DFT results

- Cu9 Ni1 (#8): MACE-MPA-0 (machine-learned potential) average volume per atom 11.9 A^3/atom
- S2 Sn3 Te4 (#156), +1.5% [11-20] uniaxial strain: rev-vdW-DF2 average volume per atom 28.6 A^3/atom